At the r2SCAN+U level, Li₂VO₈P₂ (space group P2₁/c) shows a formation energy of -2.54 eV/atom.

At the HSE06 hybrid DFT level, 2H-NbLiS₂ shows a theoretical least direct gap of 1.99 eV.

According to HSE06 hybrid DFT, SnOF2 (space group C2/c) has a theoretical least direct gap of 3.98 eV.

According to r2SCAN meta-GGA, Cs₂PoSeS (space group Imm2) has a volume of 37.1 Å³/atom.